Simulation summary

[rev-vdW-DF2] Ru(dmpd)2 adsorbed on Ru(0001) precovered with 10.1 H per nm², 1.59 nm² cell, dmpd: 2,4-dimethylpentadienyl (remark: the search may have missed a lower arrangement of the layer): nearest surface Ru distance from adsorbate C = 2.21 Å, maximum C-C bond length within the adsorbate = 1.52 Å, longest ruthenium-carbon bond length in the adsorbate = 2.21 Å